Computed values

orthorhombic Ta2TlS4 in Pmc21
functional: r²SCAN
density ρ: 7.26 g/cm³
ΔE vs. competing phases: -11 meV/atom
energy of cohesion: 5.42 eV atom⁻¹
density of states at the Fermi level: 0.31 per eV per atom

Pb19SnO20 in P4
functional: r²SCAN
E_f: -1.25 eV atom⁻¹

hexagonal PbAs2O6 in P63/mcm
functional: r²SCAN
density ρ: 6.58 g/cm³
ΔE vs. competing phases: -67 meV/atom
energy of cohesion: 4.24 eV atom⁻¹
experiment: PbAs2O6 (P-31m): density = 6.42 g/cm³ (288 K)

cubic Co2MnNb in Fm-3m
functional: r²SCAN
density ρ: 8.32 g/cm³
ΔE vs. competing phases: -70 meV/atom
energy of cohesion: 4.99 eV atom⁻¹
density of states at the Fermi level: 0.48 per eV per atom

SrScSb in P4/nmm
functional: r2SCAN+rVV10
max. atomic moment: 0.80 μB
magnetisation μ0M: 0.22 T
Fermi-level spin polarization magnitude: 23 %
energy of the lowest non-ferromagnetic order relative to the ferromagnetic state: 8 meV per magnetic atom

InAlSe3 in Cc
functional: r²SCAN
modulus of elasticity in shear: 17 GPa
Young's modulus E: 43 GPa

(010) orthorhombic HgAgPd4Y surface in Cmmm
functional: r²SCAN
work function: 4.11 eV

monoclinic V8In6NiCdO32 in P2/m
functional: r2SCAN+U
bulk elastic modulus: 87 GPa

orthorhombic Li2Te2O5 in Pbcn
functional: r²SCAN
net magnetization: 0.00 μB/atom

CsLiNi12Sb2O18 in P1
functional: r2SCAN+U
net magnetization: 0.12 μB/atom

rhombohedral Cr4C3N in R3m
functional: r²SCAN
E_f: -0.07 eV atom⁻¹

hexagonal Ni12Sc2P7 in P-6
functional: r²SCAN
modulus of elasticity in shear: 74 GPa
Young's modulus E: 197 GPa

V2Si4O13 in P1, (1-20) surface
functional: r²SCAN
specific surface energy: 1.15 J m-2

tetragonal ScLu2Ba4NaH6O6 in P4nc
functional: r²SCAN
E_f: -2.14 eV atom⁻¹

monoclinic Mg7GdSr7LiO16 in Pm
functional: r²SCAN
cell volume per atom: 13.1 A^3/atom

(10-1) monoclinic Sc3SiSe2 surface in C2/c
functional: r2SCAN+rVV10
specific surface energy: 0.84 J m-2

C15 CaPt2 in Fd-3m
functional: r²SCAN
cell volume per atom: 18.7 A^3/atom

In4N3 in P-4m2
functional: r2SCAN+rVV10
net magnetization: 0.00 μB/atom

monoclinic Ti3GaTl9O12 in Pm
functional: r²SCAN
E_f: -1.80 eV atom⁻¹

PbMgTeO6 in P321
functional: HSE
computed band-gap energy: 2.12 eV

monoclinic Al2AgO4 in P21/m
functional: r2SCAN, for its lowest face
surface energy γ: 0.30 J m-2
ionization potential of the surface: 6.22 eV

monoclinic V7La24BO48 in Pm
functional: r2SCAN+U
modulus of elasticity in shear: 43 GPa
Young's modulus E: 116 GPa

Na2Sr5Ca4Sn3O4 in Cmmm, (021) surface
functional: r2SCAN+rVV10
specific surface energy: 0.86 J m-2

Zn3TiGe2O9 in P-3
functional: r2SCAN+rVV10
density ρ: 5.93 g/cm³
ΔE vs. competing phases: 34 meV/atom
energy of cohesion: 4.99 eV atom⁻¹